Simulation summary

1. AgRu2Al3In (Amm2), +1.2% biaxial strain in the (001) plane: DFT-r2SCAN density of states within about 0.4 eV of the Fermi level 0.377 states/eV per atom, energy relative to the unstrained cell 2.251 meV/atom, mean in-plane stress, positive in tension 2.071 GPa
2. Cd4Sn4Se7Te (No. 25), on the lattice of Cd4Zn4Se7Te: DFT-r2SCAN density of states within about 0.4 eV of the Fermi level 0.295 states/eV per atom
3. Ru5NiSi6 (C2/m): BEEF-vdW density of states within about 0.4 eV of the Fermi level 0.434 states/eV per atom
4. AuCu3-type PuAl3, +3% biaxial strain in the (001) plane: DFT-PBEsol density of states within about 0.4 eV of the Fermi level 1.133 states/eV per atom, mean in-plane stress, positive in tension 4.652 GPa
5. Nb2SSeTe2 (No. 156), +0.5% biaxial strain in the (0001) plane: DFT-HSE06 density of states within about 0.4 eV of the Fermi level 0.649 states/eV per atom
6. TiMo2Co (No. 44), spins parallel: DFT-r2SCAN density of states within about 0.4 eV of the Fermi level 0.721 states/eV per atom, spin polarisation near the Fermi level 6.42 %, largest spin moment on one atom 1.584 μB
7. ZrRe2Pd9 (P4/mmm): DFT (LDA) density of states within about 0.4 eV of the Fermi level 1.094 states/eV per atom, spin polarisation near the Fermi level -0.08 %, largest spin moment on one atom 0.523 μB
8. CoNi5S8 (No. 216): DFT-HSE06 density of states within about 0.4 eV of the Fermi level 0.304 states/eV per atom
9. Mo6Co7 mu phase: r2SCAN+rVV10 density of states within about 0.4 eV of the Fermi level 1.061 states/eV per atom, spin polarisation near the Fermi level -20.44 %, largest spin moment on one atom 1.888 μB
10. Fe3CoPd2Ni6 (P4mm): HSEsol density of states within about 0.4 eV of the Fermi level 0.273 states/eV per atom, spin polarisation near the Fermi level -23.60 %, largest spin moment on one atom 3.562 μB
11. MnNb2S4Se2 (No. 156), spins ferromagnetic: rVV10 density of states within about 0.4 eV of the Fermi level 0.626 states/eV per atom, spin polarisation near the Fermi level -14.34 %, largest spin moment on one atom 2.554 μB
12. Bi2SbS4 (No. 74), -2% uniaxial strain along [100]: DFT-PBEsol density of states within about 0.4 eV of the Fermi level 0.312 states/eV per atom, energy relative to the unstrained cell 0.294 meV/atom, uniaxial stress, positive in tension -0.302 GPa
13. Au3InSb2 (No. 63), +2% uniaxial strain along [100], other dimensions held: DFT-HSE06 density of states within about 0.4 eV of the Fermi level 0.315 states/eV per atom
14. MoMnAs (No. 215), +1.5% uniaxial strain along [110], other dimensions held: SG4 density of states within about 0.4 eV of the Fermi level 0.480 states/eV per atom, energy relative to the unstrained cell 2.985 meV/atom, uniaxial stress, positive in tension 4.295 GPa
15. Ti4S4Se3Te (No. 156): r2SCAN+D3(BJ) density of states within about 0.4 eV of the Fermi level 0.341 states/eV per atom
16. ZrNbW4Cr2N4 (No. 107), -1.2% uniaxial strain along [001]: DFT-PBEsol density of states within about 0.4 eV of the Fermi level 0.354 states/eV per atom, energy relative to the unstrained cell 2.834 meV/atom, uniaxial stress, positive in tension -6.217 GPa
17. LuCo3CuC (No. 191): DFT-PBEsol density of states within about 0.4 eV of the Fermi level 0.983 states/eV per atom
18. Pd3NiSn2Sb6 (No. 148), +1.5% biaxial strain in the (10-10) plane, other dimensions held: DFT-r2SCAN density of states within about 0.4 eV of the Fermi level 0.415 states/eV per atom, energy relative to the unstrained cell 5.974 meV/atom, mean in-plane stress, positive in tension 2.750 GPa
19. TaCo6Ti5 (No. 65): WC density of states within about 0.4 eV of the Fermi level 1.181 states/eV per atom, spin polarisation near the Fermi level 9.69 %, largest spin moment on one atom 0.816 μB
20. WMo2O8 (P-3m1), +2% biaxial strain in the (001) plane: rev-vdW-DF2 density of states within about 0.4 eV of the Fermi level 0.309 states/eV per atom, energy relative to the unstrained cell 5.507 meV/atom, mean in-plane stress, positive in tension 2.773 GPa
21. Cr3GaTiSe8 (R3m), spins parallel: DFT (LDA) density of states within about 0.4 eV of the Fermi level 0.310 states/eV per atom, spin polarisation near the Fermi level 65.02 %, largest spin moment on one atom 2.592 μB
22. BaSrSi4 (No. 191): DFT-PBEsol density of states within about 0.4 eV of the Fermi level 0.498 states/eV per atom
23. WV2SnS8 (No. 10): rVV10 density of states within about 0.4 eV of the Fermi level 0.642 states/eV per atom, spin polarisation near the Fermi level 34.76 %, shear modulus (Hill average) 25.65 GPa, Young's modulus (Hill average) 63.84 GPa, largest spin moment on one atom 1.173 μB, Poisson's ratio (Hill average) 0.245
24. Pt2CoRu5Al8 (No. 139), +1% biaxial strain in the (100) plane: DFT-r2SCAN density of states within about 0.4 eV of the Fermi level 0.453 states/eV per atom, energy relative to the unstrained cell 3.440 meV/atom, mean in-plane stress, positive in tension 4.104 GPa
25. SnPbCd6Se6Te2 (No. 6), on the lattice of SnPbGe6Se6Te2: DFT-r2SCAN density of states within about 0.4 eV of the Fermi level 0.115 states/eV per atom
26. AuPbAs (No. 198): SOGGA density of states within about 0.4 eV of the Fermi level 0.455 states/eV per atom
27. CrPt4 (P-1), -3.6% biaxial strain in the (100) plane: PBEsol+SOC density of states within about 0.4 eV of the Fermi level 1.121 states/eV per atom, largest spin moment on one atom 2.049 μB, largest orbital moment on one atom, in size 0.118 μB
28. Sr2Ni2SnSi3 (No. 8), -0.75% uniaxial strain along [100]: DFT-HSE06 density of states within about 0.4 eV of the Fermi level 0.317 states/eV per atom, energy relative to the unstrained cell 0.384 meV/atom, uniaxial stress, positive in tension -0.831 GPa
29. W2Cu5Pt7Ni2 (I-42m): DFT-PBEsol density of states within about 0.4 eV of the Fermi level 0.719 states/eV per atom
30. Gd3Fe5O12 (No. 230): DFT-PBEsol (remark: doubtful: the run may have ended in a false, metastable or unconverged electronic or spin state) density of states within about 0.4 eV of the Fermi level 0.450 states/eV per atom, spin polarisation near the Fermi level -87.50 %, shear modulus (Hill average) 66.80 GPa, Young's modulus (Hill average) 177.6 GPa, elastic constant C11 267.3 GPa, elastic constant C12 125.9 GPa [experiment: C11 273.1 GPa (garnet, 298 K), C12 125 GPa (garnet, 298 K)]
31. Mn3Co2PtNi2 (No. 42): DFT-r2SCAN (remark: doubtful: it relaxed to a cell whose proportions differ from the given one's by over 8%) density of states within about 0.4 eV of the Fermi level 0.633 states/eV per atom, largest spin moment on one atom 3.814 μB
32. Mn2FeNi9 (No. 164): rVV10 density of states within about 0.4 eV of the Fermi level 0.939 states/eV per atom, spin polarisation near the Fermi level -6.83 %, largest spin moment on one atom 3.195 μB